[r²SCAN+rVV10] CoSi2(111) (bare, Si-Co-Si termination), surface Co atom (bonded to 7 Si, and to Mg of the adsorbate; 0.6 Å below the adsorbate-free surface's top heavy atom) beside intact adsorbed MgCp2, areal coverage of 0.91 per square nanometer (remark: partly dissociated, with a bond stretched by over 18%): shortest bond length Co-Si = 2.24 Å, longest bond length Co-Si = 2.36 Å, bond length Co-Mg (to the adsorbate) = 2.52 Å